First-principles data

- AuRb3I2 (I4/mmm, No. 139): DFT (PBEsol) calculated VBM–CBM gap 2.99 eV
- PtIrBaS2O4 (C2, No. 5): DFT (PBEsol) DOS near EF (about ±0.4 eV) 0.670 states/eV per atom, spin polarization around the Fermi energy -3.01 %, maximum local spin moment 0.374 μ_B
- Rh2LaP2 (I4/mmm, No. 139): PET-OMAD-S (machine-learned potential) bulk modulus B0 152 GPa
- PbCdRb2 (Cmcm, No. 63), Sb substitutional on Pb, on 1 of 8 sublattice sites: hybrid DFT (HSE06) calculated maximum bandgap in the neighbourhood of the Fermi energy 0.274 eV, calculated highest occupied to lowest unoccupied eigenvalue gap 0.000 eV